Calculated properties

| Compound | Symmetry | System | Method | Remark | Result |
|---|---|---|---|---|---|
| bare cubic TaN(100) | - | recoil ejection of Ta from the surface, outward normal impulse on the tantalum atom, bound to the surface via 5 nitrogen neighbors and recessed 0.35 Å from the highest atom, 0.77 nm² simulation cell at 0 K | PBEsol on r2SCAN geometries | not checked against measurements | unrelaxed removal energy of neutral Ta (all atoms fixed) 10.73 eV |
| diffusion of H along the Mo(110)–β-Si3N4(0001) coincidence boundary | - | domain-matched at 15:2 surface unit cells, 19.5° twist, Si3N4 carrying strains of 3.6% and 1.5% | RPBE | the same calculation in r2SCAN missed its lab check; an idealized interface | Em(H_i) along [-111] 1.09 eV; Em(H_i) along [1-12] 0.84 eV |
| a-InGaO (In:Ga = 3:1) | - | O atom (bonded to 3 In; 3.06 Å from the defect) at an O vacancy (charge 0; the missing O was bonded to 2 In and 2 Ga; nearest metals Ga at 1.5 Å, Ga at 1.7 Å, In at 2.5 Å, In at 2.7 Å and In at 3.6 Å) | LAK on r2SCAN geometries | such values missed their lab check; a learned potential made the glass | ¹⁷O quadrupolar coupling constant C_Q 4.22 MHz |
| the reaction Si2H6* → SiH3SiH2* + H* on Mo(321) precovered with 6.3 I per nm² | - | 1.11 nm² cell | RPBE//rev-vdW-DF2 | the layer rearranges into a higher form than its reference, and a lower one may exist; an adsorbate has partly split; an adsorbed state may be short-lived; it may split as it lands; the saddle is mainly another motion than the bond's breaking | activation barrier relative to the adsorbed reactant 0.18 eV |
| monoclinic hafnium oxide | No. 14 | titanium-yttrium pair (Ti_{Hf}–Y_{Hf}), charge 0, spin 1/2, about C1 symmetry, nucleus: O with 3 Hf at 2.16 to 2.19 Å and 1 O at 2.26 Å, with the most spin | HSE | a lower, rearranged state exists | p-orbital spin population in the atom's PAW sphere 0.558 electrons |
| amorphous In-Zn oxide (In:Zn = 1:5) | - | O atom (of a hydroxyl; neighbours Zn at 1.97 Å (which has 4 O), Zn at 2.09 Å (4 O), Zn at 2.22 Å (5 O); H at 0.993 Å; 0.99 Å from the defect) at interstitial H (charge +1; as a hydroxyl; nearest metals Zn at 2.3 Å, Zn at 2.4 Å, Zn at 2.5 Å, Zn at 2.5 Å and Zn at 2.8 Å) | r²SCAN | not checked against measurements; a learned potential made the glass; without the cell's charged background, about 0.2 eV higher per unit of positive charge; with the core hole its sign may differ | initial-state O 1s binding energy relative to the average for oxygen in the defect-free film 0.84 eV; initial-state O 1s core-level binding energy shift relative to the same atom in the defect-free structure 0.84 eV |
| Ir(MeCp)(chd) adsorbed on Ir(211) precovered with 7.7 O per nm² | - | 1.82 nm² cell, chd: 1,3-cyclohexadiene | RPBE//rev-vdW-DF2 | the same calculation in rev-vdW-DF2 missed its lab check on clean surfaces; an adsorbate's ring lies on the surface, and has nearly left its metal; an adsorbed state may be short-lived; it binds differently on the clean surface | ΔE_ads relative to the clean surface (positive = weaker adsorption) 2.99 eV |
| α-cristobalite SiO2(101) terminated by 4.9 non-geminal single silanol groups per nm² | - | reaction O-H* + Cr(acac)3 → O-Cr(acac)2* + Hacac (first ligand exchange), periodic surface cell, 1.63 nm² | rev-vdW-DF2//r2SCAN+rVV10 | r2SCAN+rVV10 missed its lab check on barriers; the saddle may be that of another motion | activation barrier from the adsorbed state 1.26 eV; Ea,rev (from adsorbed products) 1.04 eV |
| near-interface V_Si at SiO2/4H-SiC(1-100) | - | 5.6 Å inside the 4H-SiC as measured from interface 2, site with 4 bonds to C | HISS | one site in one model; one charge is only metastable; the same calculation in HSE06 missed its lab check | defect level (-3/-4) above EV of 4H-SiC 3.84 eV |
| zirconium trialuminide (Al3Zr) | No. 139 | fluorine atoms inserted at random interstitial positions, tetragonal D0_23, ratio of defects to lattice sites 5.8:100 | LDA on PBEsol geometries | - | g(EF), electronic density of states per atom at the Fermi level 0.29 states/(eV atom) |
| hydroxylated α-Al2O3(0001) (15.3 bridging OH/nm²) | - | N atom (in a molecule with no bond to the surface; bonded to H, C and Si; donating an H bond to O) of intact adsorbed SiH2(NHtBu)2, 0.73 nm⁻² coverage | HSE06 ΔSCF on r2SCAN+rVV10 geometries | not checked against measurements | core-level N 1s binding-energy shift (relative to N bonded to H, C and Si in gaseous SiH2(NHtBu)2) -1.09 eV |
| reaction Ru(acac)2(CO)2* → Ru(CH3C(O)CC(CH3)O)(acac)(CO)2* + H* on Al-terminated RuAl(100) precovered with 2.5 CH3 per nm² | - | 1.61 nm² cell, acac: acetylacetonate | harmonic transition-state theory on r2SCAN+rVV10//rev-vdW-DF2 | the same calculation in rev-vdW-DF2 missed its lab check on clean surfaces' barriers; the barrier may be far too high, as the path may not begin at the reactant's lowest pose; may be too fast, as any rise to the separated fragments isn't counted | log10 kf(200 °C) in s⁻¹ -1.2; log10 kf(300 °C) in s⁻¹ 1.2; log10 kf(400 °C) in s⁻¹ 3.0 |
| a-GaZnO (Ga:Zn = 1:2) | - | Zn atom (bonded to 4 O; 3.49 Å from the defect) at an O vacancy holding one H (charge +1; as H on metal; the missing O was bonded to 1 Ga and 2 Zn; nearest metals Ga at 1.7 Å, Zn at 2.0 Å, Zn at 2.1 Å, Ga at 3.0 Å and Zn at 3.4 Å) | HSE06 on r2SCAN geometries | such values missed their lab check; a learned potential made the glass | zinc-67 quadrupolar coupling C_Q 23.3 MHz |
| oxygen vacancy in amorphous indium–gallium–zinc oxide (In:Ga:Zn atomic ratio 3:1:1) | - | N = 168 atoms, sample 6 | DD-PBE0 + transition-state theory with r2SCAN prefactors | a learned potential made the glass; not checked against measurements | trap-limited defect diffusivity at 100 °C as log10(D in cm²/s), EF at the CBM, trapping in charge state 0 -23.1; trap-limited defect diffusivity at 200 °C as log10(D in cm²/s), EF at the CBM, trapping in charge state 0 -18.1 |
| DMAI/Pd(111) (clean surface) | - | molecular adsorbate, areal density 0.95 nm⁻² | r2SCAN+rVV10 | partly dissociated, with a bond stretched by over 18% | adsorbate charge state from Bader charge analysis (net charge, electron gain negative) 0.62 e; Φ(with adsorbate) − Φ(without adsorbate) -0.89 eV |
| silicon (Si) | No. 227 | substitutional Nb on the Si site at the interstitial-type Frank partial dislocation, Burgers vector 1/3⟨111⟩, line along ⟨110⟩, fault plane (111), core structure: 5/7 ring, with every atom fourfold, one defect per 15.4 Å of line | HSE06 on r2SCAN geometries | the same calculation in r2SCAN missed its lab check | segregation energy to the dislocation with EF at VBM + 0.19 eV, sign chosen so that positive means attraction 1.98 eV; segregation energy to the dislocation with EF at VBM + 0.8 eV, sign chosen so that positive means attraction 2.06 eV |
| cubic BN (F-43m) with a 6.25% Be fraction on the B sublattice (5.3×10²¹ cm⁻³) | - | periodically doped with neutral impurities, r2SCAN cell parameters from before doping, excluding SOC | TASK on r2SCAN geometries | the same calculation in HSE06 missed its lab check | calculated shift in band-gap energy when the undoped host is given as many holes, balanced by a uniform negative background charge 0.115 eV; m*h,opt of the undoped host at matched carrier density with jellium compensation 0.729 m₀; unscreened free-carrier plasma energy of the dopant-free host under p-type jellium doping to the same carrier concentration 3.17 eV |
| a-InZnO (In:Zn = 2:1) | - | O atom (neighbours Zn at 2.03 Å (which has 4 O), Zn at 2.10 Å (5 O), In at 2.10 Å (5 O), In at 2.10 Å (6 O)), pristine structure from quench run 1, 1 eV line broadening, absolute energy scale set by the measured peak of ZnO | r2SCAN with a full core hole | not checked against measurements; a learned potential made the glass | σ_peak (O K-edge absorption, 1st of 4 peaks) 0.79 Mb; oxygen K-edge photoabsorption cross section at peak 2 of 4 0.89 Mb; σ_peak (O K-edge XAS, peak 3 of 4) 0.63 Mb; cross section at the 4th of 4 maxima in the O K-edge XANES 0.42 Mb |
| [La(SO4)2(H2O)7]⁻(aq) | - | capped square antiprismatic, singlet, ligand bound by 2 sulfuryl O; ligand, in any protonation state: sulfate | ωB97M-V/SMD//B3LYP-D4 with 12 explicit outer waters | - | summed IAO partial charge of the outer waters -0.16 e |
| amorphous In-Zn oxide (In:Zn = 1:2) | - | O atom (bonded to 1 In and 2 Zn; 3.75 Å from the defect) at interstitial H (charge +1; as a hydroxyl; nearest metals In at 2.5 Å, In at 2.5 Å, In at 2.6 Å, In at 2.7 Å and In at 3.5 Å) | LAK on r2SCAN geometries | such values missed their lab check; a learned potential made the glass; includes a lasting rearrangement of the glass | ¹⁷O quadrupolar coupling constant C_Q 3.67 MHz |
| amorphous In-Ga-Zn oxide (In:Ga:Zn = 3:2:1) | - | O atom (bonded to 2 In and 1 Ga; 3.59 Å from the defect) at an O vacancy (charge +2; the missing O was bonded to 1 In and 2 Ga; nearest metals Ga at 1.9 Å, Ga at 2.1 Å, In at 2.1 Å, In at 3.3 Å and Ga at 3.5 Å) | LAK on r2SCAN geometries | such values missed their lab check; a learned potential made the glass; includes a lasting rearrangement of the glass; the sign means little, as η is near 1 | ¹⁷O quadrupolar coupling constant C_Q -3.85 MHz |
| NH2 on Ru(10-15) with 1.2 DMBD nm⁻² preadsorbed | - | 1.69 nm² cell, dmbd: 2,3-dimethylbutadiene | RPBE//rev-vdW-DF2 | the same calculation in rev-vdW-DF2 missed its lab check on clean surfaces; the clean surface's cell may differ in width | ΔE_ads relative to the clean surface (positive = weaker adsorption) 0.04 eV |
| gaseous GaMeCl2 | - | name: dichloro(methyl)gallium | G0W0@ωB97X-D3(BJ)//ωB97X-D3(BJ) | not checked against measurements | EB of occupied level 8 (numbered from the HOMO, degenerate levels grouped) 23.0 eV; EB of occupied level 9 (numbered from the HOMO, degenerate levels grouped) 24.4 eV; EB of occupied level 10 (numbered from the HOMO, degenerate levels grouped) 25.1 eV; EB of occupied level 11 (numbered from the HOMO, degenerate levels grouped) 27.5 eV; EB of occupied level 12 (numbered from the HOMO, degenerate levels grouped) 27.5 eV |
| O dangling bond (backed by one Ge) with added H near the interface of GeO2 on Ge(110) | - | in the amorphous GeO2, 1.6 Å away from interface 1 | HSE | one site in one model; a nearby site is lower; a lower state of another sort isn't counted; a lower structure may be missing; its rebonding leaves an atom further out short of a bond; not checked against measurements | H binding energy (positive if bound) relative to interstitial H 5.6 Å into amorphous GeO2, Fermi level at the CBM of Ge 1.92 eV |